CaMg4Pd2 (P42/mnm, tetragonal), (001) surface plane, 6.6 Å slab; r²SCAN; work function: 3.68 eV